Simulation summary

We ran DD-RSH-CAM on interstitial Ru in GaAl3P4 (space group P-43m) (an ordered alloy) (remark: a lower state may be missing; a charge may not be stable; this method missed its lab check) and found that its lowest stable charge is -2 e.